compound & case & method & remark & infrared band strength per cell for out-of-plane polarisation [km/mol] \\
\hline
Q³ α-cristobalite SiO$_2$(101) surface (4.9 SiOH nm⁻²) & band of the O-H stretch of weakly hydrogen-bonded OH bonded to Si (the lower in wavenumber of 2 such; 3 modes per cell) at the reacting site before the step O-H* + Si(nPr)(OMe)3 → O-Si(OMe)3* + C3H8, cell covering 1.6 square nanometres & DFT (PBEsol) & not checked against measurements & 42 \\